crystal & system & functional & remark & result \\
\hline
hydroxylated α-cristobalite SiO$_{2}$(101) with 4.9 single silanols per nm² & reaction O-Hf(NEtMe)3* + HCOOH → O-Hf(NEtMe)2(O2CH)* + HNEtMe (co-reactant's ligand exchange; following O-H* + Hf(NEtMe)4 → O-Hf(NEtMe)3* + HNEtMe; the grafted Hf is bonded to one O and one OH of the surface), 1.63 nm² surface cell & rev-vdW-DF2//r2SCAN+rVV10 & not checked against measurements & E$_{ads}$ before reaction (negative = bound) -0.69 eV; E$_{rxn}$ at the most stable site found (separated products vs. separated reactants) -1.03 eV \\
bare (110) face of tungsten & inhibitor layer of methanesulfonic acid (bound by MeSO3H → CH3SO3* + ½ H2), 1.48 nm² supercell & r2SCAN+rVV10 & this method missed its lab check on layers' densities and losses & saturation density of molecules, until sites are exhausted or further molecules bind over 2.0 eV more weakly than the first 6.1 molecules per nm² \\
polar orthorhombic (Pca21) HfO$_{2}$ with Y on 12.5% of the cation sites and Ta on 12.5% of the cation sites & 0 GPa, one Hf$_{24}$Y$_{4}$Ta$_{4}$O$_{64}$ quasirandom supercell, spatially uniform +P to −P switching, cross-plane oxygen motion through Pbcm & LDA & not checked against measurements & switching barrier E$_{b}$ 149.5 meV per formula unit; energy offset of the reversed-polarization state from the starting state, without dopant migration 0.3 meV per formula unit; c-axis spontaneous polarization, half the polarization change on switching 67.4 μC/cm² \\
amorphous In-Ga-Zn oxide (In:Ga:Zn = 5:1:6) & In atom (bonded to 5 O; to 6 O without the defect; 2.86 Å from the defect) at interstitial H (charge -1; as a hydroxyl; nearest metals In at 2.5 Å, In at 2.6 Å, Zn at 2.6 Å, Zn at 2.7 Å and In at 2.9 Å) & HSE06 on r2SCAN geometries & such values missed their lab check, which had only other elements; a learned potential made the glass; it may ionize in a larger cell; metals trap two of the electrons, and in HSE06 such forms are almost never as stable as charge +1; includes a lasting rearrangement of the glass & indium-115 quadrupolar coupling C_Q 248 MHz \\
isolated neutral B–Mo diatomic system & lowest-lying state found, measured from the free-atom dissociation limit & scalar-relativistic Hartree-Fock & not checked against measurements & interatomic potential energy U(r) at r = 1.5 Å 3.533 eV; interatomic potential energy U(r) at r = 1.6 Å 2.302 eV \\
monoclinic (P21/c) HfO2 with La on 6.25% of the cation sites and Mo on 3.12% of the cation sites & stress-free, one quasi-random Hf29La2MoO64 cell & LDA & not checked against measurements & energy above the polar orthorhombic phase (Pca2_1) -26.6 meV per formula unit \\
supported Cu_4 cluster on bare TaC(100) & lowest total energy among the structures sampled, no cluster-surface reaction & RPBE & the same calculation in r2SCAN+rVV10 missed its lab check & energy gain per atom on clustering of isolated adatoms (positive if clustering is favourable) 0.62 eV; energy cost of splitting off one atom as an isolated adatom 0.85 eV; ΔE per atom relative to bulk metal 0.66 eV; mean adsorption energy per atom relative to free atoms (positive = exothermic) 2.37 eV; E$_{frag}$ (2 + 2 atoms, fragments adsorbed) 0.72 eV \\
atomic H coadsorbed with 7.8 preadsorbed CH per nm² on Ir(111) & surface cell area 1.03 nm² & optB88-vdW//rev-vdW-DF2 & the same calculation in rev-vdW-DF2 missed its lab check on clean surfaces & H$_{2}$(g)-referenced formation energy -0.31 eV; change in E$_{ads}$ with respect to the pristine surface (positive = less strongly bound) 0.16 eV \\